Computed values

| Compound | Case | Functional | Remark | Result |
|---|---|---|---|---|
| CO adsorbed on Al-terminated RuAl(100) precovered with 11.2 CO per nm² | 1.07 nm² of surface per periodic cell | RPBE//rev-vdW-DF2 | the same calculation in rev-vdW-DF2 missed its lab check on clean surfaces | chemisorption or physisorption energy (negative if bound) 0.02 eV |
| CH₃CH₂OH on Mo(110) with 2.7 preadsorbed CH₂CHCH₂ per nm² | 1.12 nm² of surface per periodic cell | optB88-vdW//rev-vdW-DF2 | the same calculation in rev-vdW-DF2 missed its lab check on clean surfaces | chemisorption or physisorption energy (negative if bound) -0.76 eV; E_ads − E_ads(clean surface), positive if weaker 0.20 eV |
| IrCl3 adsorbed on Ir(111) precovered with 4.8 C2H5 per nm² | 1.03 nm² cell | RPBE//rev-vdW-DF2 | the same calculation in rev-vdW-DF2 missed its lab check on clean surfaces | chemisorption or physisorption energy (negative if bound) -1.27 eV |
| adsorbed MoOCl₄ on Si-terminated Mo₃Si(110) carrying 14.8 pre-adsorbed O per nm² | 1.35 nm² of surface per periodic cell | RPBE//rev-vdW-DF2 | the same calculation in rev-vdW-DF2 missed its lab check on clean surfaces; the surface itself rearranges; an adsorbed state may be short-lived; only a state on top of the layer, and a chemisorbed one may have been missed; it may split as it lands; the layer has a lower arrangement that the search missed | chemisorption or physisorption energy (negative if bound) 0.28 eV |